compound  space group  system  method  remark  result  observed
orthorhombic Ag2S  Cmcm, orthorhombic  -2.4% biaxial strain parallel to (100)  PBEsol  -  lowest zone-center optical phonon frequency (negative if imaginary) 37.40 cm^-1  -
Ba2LaTaO6  R-3  -  PET-OMAD-S (machine-learned potential)  -  lowest zone-center optical phonon frequency (negative if imaginary) 78.22 cm^-1  -
Fe2PtNi9  P4/mmm  -  MACE-MPA-0 (machine-learned potential)  -  lowest zone-center optical phonon frequency (negative if imaginary) 91.31 cm^-1  -
tetragonal RuIrGeSi  P4mm, tetragonal  -  SevenNet-l3i5 (machine-learned potential)  -  lowest zone-center optical phonon frequency (negative if imaginary) -39.15 cm^-1  -
Ba2ZrTiO6  Amm2  -2% biaxial strain in the (100) plane  PET-MAD-S 1.6+D3(BJ) (machine-learned potential)  -  lowest zone-center optical phonon frequency (negative if imaginary) 81.36 cm^-1  -
orthorhombic ZrTiO4  Cmmm, orthorhombic  +1.6% biaxial strain parallel to (100)  PBE  -  lowest zone-center optical phonon frequency (negative if imaginary) -264.2 cm^-1; ε∞ (isotropic average) 6.503; n∞ (orientational average) 2.550  ZrTiO4 (Pbcn): refractive index 2.2 (film, at 500 nm)
tetragonal MgAg2SiS4  I-4, tetragonal  -  BLYP  -  lowest zone-center optical phonon frequency (negative if imaginary) 34.14 cm^-1  -
trigonal InGa3Se4  P3m1, trigonal  uniaxial strain ε = +2.4% along [11-20]  PET-OMAD-S+D3(BJ) (machine-learned potential)  -  lowest zone-center optical phonon frequency (negative if imaginary) 22.88 cm^-1  -
RhCo  P-6m2  -  PET-OMat-S (machine-learned potential)  -  lowest zone-center optical phonon frequency (negative if imaginary) 162.8 cm^-1  -
rhombohedral Nb2C  R-3m, rhombohedral  -  PET-OMat-S (machine-learned potential)  -  lowest zone-center optical phonon frequency (negative if imaginary) 172.2 cm^-1  -
trigonal MoSeTe  P-3m1, trigonal  -3.6% biaxial strain parallel to (0001)  optB88-vdW  -  lowest zone-center optical phonon frequency (negative if imaginary) 19.60 cm^-1  -
monoclinic Hf2Zr3Se10  C2/m, monoclinic  -  SevenNet-l3i5 (machine-learned potential)  doubtful: it relaxed to a cell whose proportions differ from the given one's by over 8%  lowest zone-center optical phonon frequency (negative if imaginary) 41.42 cm^-1  -